Simulation summary

r2SCAN run on ZnTe (space group F-43m, no. 216), interstitial Cu atom at a coherent twin interface on the (111) plane, a rotation twin, charge +1 (remark: not checked against measurements) finished: minimum segregation energy over sites in the planar fault, for the side of the polar fault on which the defect has the lower energy, negative if bound to the fault = -0.045 eV
BEEF-vdW on rescaled rev-vdW-DF2 geometries run on one B-for-Si substitution 1.5 Å deep in CoSi2(111) with Si termination (remark: the same calculation in rev-vdW-DF2 missed its lab check on pure metals; the thin clean slab is slightly more stable with its upper planes slid; reference state: a whole plane shifted sideways, so it may depend on the slab's size) finished: solute segregation energy (zero at the corresponding site 6.1 Å deep, negative where this site is more stable) = -0.01 eV
PBEsol on rescaled r²SCAN geometries (VASP) run on SiC (space group P63mc), interstitial Cu at the stacking fault (4,1) on (0001), 4H polytype, Zhdanov numbers counted towards the Si face, charge +1 (remark: not checked against measurements; uncertain by about 0.005 eV from the potential step across the fault) finished: ΔE_seg (most stable site in or adjacent to the polar fault vs. the side where the guest is lower in energy, < 0 if bound) = 0.005 eV
RPBE on rescaled r²SCAN geometries (VASP) run on Al3Sc (space group Pm-3m, no. 221), molybdenum on a scandium site at a coherent twin boundary (CTB) on (111), a mirror twin (remark: not checked against measurements; the reference site may not be converged) finished: segregation energy at the site closest to the fault plane (negative = bound) = 0.004 eV, minimum segregation energy among sites near the fault, negative if attractive = -0.101 eV
r2SCAN run on RuAl (space group Pm-3m, no. 221), Fe substituting for Al at the (112) antiphase boundary, with a shift of 1/2[11-1], after sliding sideways from the ideal structure (remark: not checked against measurements) finished: segregation energy at the site closest to the fault plane (negative = bound) = -0.205 eV
HSE06 on r²SCAN geometries run on InAs (space group F-43m), Sc on In's site at the antiphase boundary on (110), after sliding sideways from the ideal structure, charge 0 (remark: not checked against measurements) finished: segregation energy at the site closest to the fault plane (negative = bound) = 0.716 eV, minimum segregation energy among sites near the fault, negative if attractive = -0.030 eV
r2SCAN run on InP (space group F-43m, no. 216), Mn substituting for In at the (110) antiphase boundary, after sliding sideways from the ideal structure, charge -1 (remark: not checked against measurements) finished: segregation energy at the site closest to the fault plane (negative = bound) = 0.361 eV, minimum segregation energy among sites near the fault, negative if attractive = -0.052 eV
RPBE on r²SCAN geometries run on TiN (space group Fm-3m, no. 225), Cu substituting for Ti at the cation-centred (111) coherent twin boundary (remark: not checked against measurements; the reference site may not be converged) finished: segregation energy at the site closest to the fault plane (negative = bound) = 0.176 eV, minimum segregation energy among sites near the fault, negative if attractive = 0.034 eV
PBEsol on r²SCAN geometries run on Ru (space group P63/mmc), Cr on Ru's site at the coherent twin boundary on (10-12) (remark: not checked against measurements; the guest's magnetic state differs between sites; this method finds another magnetic state) finished: ΔE_seg (smaller-volume site in the fault plane, negative = segregation favored) = -0.495 eV
RPBE on r²SCAN geometries run on Ir (space group Fm-3m, no. 225), interstitial F atom at a coherent twin interface on the (111) plane (remark: not checked against measurements) finished: segregation energy at the lowest-energy site in the fault (negative = bound) = -0.069 eV
r2SCAN run on W (space group Im-3m, no. 229), Al_W at the unstable stacking fault along the 1/2[11-1] slip path on (112) (remark: not checked against measurements) finished: segregation energy at the site closest to the fault plane (negative = bound) = -0.654 eV
BEEF-vdW on rescaled rev-vdW-DF2 geometries run on substitutional Cl at the Si site 3.0 Å below the Co/Si-terminated CoSi(100) surface (remark: the same calculation in rev-vdW-DF2 missed its lab check on pure metals; reference state: run without spin, though it may be magnetic) finished: solute segregation energy (zero at the corresponding site 4.4 Å deep, negative where this site is more stable) = -0.29 eV
PBEsol on r²SCAN geometries run on Ta (space group Im-3m, no. 229), gallium on a tantalum site at a coherent twin boundary (CTB) on (112), after sliding sideways from the ideal structure (remark: not checked against measurements; the reference site may not be converged) finished: segregation energy at the site closest to the fault plane (negative = bound) = -0.123 eV
PBEsol on r²SCAN geometries run on Mo (space group Im-3m, no. 229), iridium on a molybdenum site at a coherent twin boundary (CTB) on (112) (remark: not checked against measurements) finished: segregation energy at the site closest to the fault plane (negative = bound) = -0.557 eV, minimum segregation energy among sites near the fault, negative if attractive = -0.579 eV
HSE06 on r²SCAN geometries run on GaN (space group F-43m), Bi on N's site at the intrinsic stacking fault on (111), charge 0 (remark: not checked against measurements) finished: segregation energy at the site closest to the fault plane (negative = bound) = 0.147 eV, minimum segregation energy among sites near the fault, negative if attractive = -0.040 eV
r2SCAN run on ZnO (space group P6_3mc, no. 186), As_O at the (11-20) prismatic stacking fault, with a shift of 1/2[1-101], charge -1 (remark: not checked against measurements) finished: segregation energy at the site closest to the fault plane (negative = bound) = -0.459 eV
BEEF-vdW on rescaled rev-vdW-DF2 geometries run on Cl_Mo in MoSi2(10-11) (hexagonal, Si termination, site depth 2.4 Å), Cl relaxes off the site (remark: the same calculation in rev-vdW-DF2 missed its lab check on pure metals; metastable, as a structure with a displaced host atom lies over 1 eV lower; reference state: a host atom moved far off its site) finished: solute segregation energy (zero at the corresponding site 4.6 Å deep, negative where this site is more stable) = 0.06 eV
r²SCAN (VASP) run on Si (space group Fd-3m), Bi on Si's site at the coherent twin boundary on (111), charge 0, with its carrier, as in a heavily doped crystal (remark: not checked against measurements) finished: segregation energy at the site closest to the fault plane (negative = bound) = -0.055 eV, minimum segregation energy among sites near the fault, negative if attractive = -0.056 eV
r2SCAN run on GaSb (space group F-43m, no. 216), germanium on a gallium site at a coherent twin boundary (CTB) on (111), a rotation twin, charge +1 (remark: not checked against measurements) finished: dopant segregation energy at the site closest to the fault plane, taken from the side of the polar fault with the lower dopant energy, negative values meaning segregation is favored = -0.015 eV
r2SCAN run on C (space group Fd-3m, no. 227), arsenic on a carbon site at a coherent twin boundary (CTB) on (111), charge +1 (remark: not checked against measurements) finished: segregation energy at the site closest to the fault plane (negative = bound) = -0.285 eV
RPBE on rescaled rev-vdW-DF2 geometries run on Al-terminated NiAl(100) with one Ni atom 1.4 Å below the surface replaced by P (remark: the same calculation in rev-vdW-DF2 missed its lab check on pure metals; metastable, as the impurity lies over 1 eV lower away from the site) finished: solute segregation energy (zero at the corresponding site 4.3 Å deep, negative where this site is more stable) = -0.52 eV
r2SCAN run on TiSi2 (space group Fddd, no. 70), Ti-site Si at a (001) planar stacking fault (SF), with a shift of 1/4[110], axes b < a < c (remark: not checked against measurements; a lower structure may be missing) finished: segregation energy at the site closest to the fault plane (negative = bound) = -0.309 eV
r2SCAN run on Cu (space group Fm-3m), Zn on Cu's site at the extrinsic stacking fault on (111) (remark: not checked against measurements) finished: segregation energy at the site closest to the fault plane (negative = bound) = -0.021 eV, minimum segregation energy among sites near the fault, negative if attractive = -0.026 eV
r2SCAN run on AlN (space group P6_3mc, no. 186), substitutional As solute on the N site at the (0001) deformation fault (I2), charge 0 (remark: not checked against measurements) finished: segregation energy at the site closest to the fault plane (negative = bound) = -0.315 eV, change in fault energy per 1% of sites, estimated for a dilute random solid solution = -1.4 mJ/m²